First-principles data

| Formula | System | Method | WBI of the Si–C bond to the leaving group | IAO partial charge of the central Si [e] | IAO charge on the leaving C [e] |
|---|---|---|---|---|---|
| third transition state in the aqueous cleavage of the Si-C bond of SiF3-CH2OH (a cluster model of a low-k film, as made or after a plasma) by F⁻ | 3 further explicit waters, etchant at 1 mol/L, associative path; at this point: Si-C breaks and H transfer | ωB97M-V/SMD//B3LYP-D4 | 0.32 | 1.98 | -0.47 |
| first transition state in the aqueous cleavage of the Si-C bond of SiF3-CH2CH2SiH3 (a cluster model of SiC or SiCO) by F⁻ | 3 further explicit waters, etchant at 1 mol/L, associative path; at this point: Si-F forms and Si-O forms | ωB97M-V/SMD//B3LYP-D4 | 0.76 | 1.93 | -0.74 |